DFT results

Ta₂LaNaO₆ (P4/mmm, tetragonal), +2% biaxial strain in the (110) plane | GGA-PBEsol | volume 13.0 Å³/atom
Nb₅TaN₆ (R32, rhombohedral), at 3 GPa | r²SCAN | volume 10.8 Å³/atom